{"compound": "TaSi", "space_group": "Cmmm", "method": "PBEsol", "mean atomic volume [Å^3/atom]": 15}
{"compound": "SnGe5Te3Se3", "system": "2D form", "method": "PBEsol", "remark": "doubtful", "ionization energy [eV]": 4.3}
{"compound": "Li3Cr3NiO8", "space_group": "R-3m, #166", "method": "PBE+U", "enthalpy of formation [eV atom⁻¹]": -2.1}
{"compound": "CoPd", "space_group": "Pm-3m", "method": "r²SCAN", "remark": "doubtful: it includes the strain energy of another functional's geometry", "energy relative to the P-6m2 phase [meV per atom]": -9.61}
{"compound": "ruthenium diselenide", "space_group": "Pa-3, #205", "method": "GW (G0W0@PBE)", "remark": "doubtful: the gap is so narrow that the bands may be crossed or inverted", "calculated band gap Eg [eV]": 0.1, "measured": "optical gap 1.0 eV (300 K, direct)"}
{"compound": "Eu2Sc2CAs2", "space_group": "P-6m2", "method": "SevenNet-l3i5 (machine-learned potential)", "enthalpy of formation [eV atom⁻¹]": -0.7}
{"compound": "Al2NP", "space_group": "P3m1, #156", "system": "+1% biaxial strain in the (0001) plane", "method": "LDA", "strain energy per atom [meV per atom]": 2.015, "mean in-plane normal stress in the tension-positive convention [GPa]": 2.258}
{"compound": "SnN", "space_group": "Fm-3m, #225", "method": "PBEsol", "mean atomic volume [Å^3/atom]": 14}
{"compound": "WMo3", "space_group": "R-3m", "method": "PBE", "cell length a [Å]": 8.959, "c-axis length [Å]": 2.746, "D_calc [g cm⁻³]": 12.31, "avg. NN distance rNN [Å]": 2.744, "shortest W nearest-neighbour distance [Å]": 2.744, "maximum first-shell W–neighbour separation r_max [Å]": 2.746}
{"compound": "GaAl2Bi3", "space_group": "Imm2, #44", "method": "PBEsol", "lowest ω_opt(Γ) (< 0 if imaginary) [cm^-1]": 37.94}
{"compound": "Sn2GeSiO8", "space_group": "Pm, #6", "system": "+1.5% biaxial strain in the (001) plane", "method": "HSE06@PBE", "calculated Eg (direct) [eV]": 3.170}
{"compound": "Ga5NAs4", "space_group": "R3m", "method": "PET-OMat-S (machine-learned potential)", "lowest ω_opt(Γ) (< 0 if imaginary) [cm^-1]": 42.40}
{"compound": "TaMoCo4Ni2", "space_group": "Amm2, #38", "method": "PET-OMat-S (machine-learned potential)", "remark": "without LO-TO splitting", "highest Γ-point phonon frequency [cm^-1]": 282}
{"compound": "PZT 50/50", "space_group": "P4/mmm, #123", "method": "r²SCAN+rVV10", "mh* (harmonic average over directions) [m₀]": 0.462}
{"compound": "MgCdS2", "space_group": "R3m", "system": "-1% biaxial strain in the (0001) plane", "method": "PET-OMat-S (machine-learned potential)", "mean atomic volume [Å^3/atom]": 24}
{"compound": "SnSi4C3Ge2", "space_group": "I-4m2, #119", "method": "PBEsol", "cell length a [Å]": 3.455, "c-axis length [Å]": 25.40, "D_calc [g cm⁻³]": 4.517, "avg. NN distance rNN [Å]": 2.067}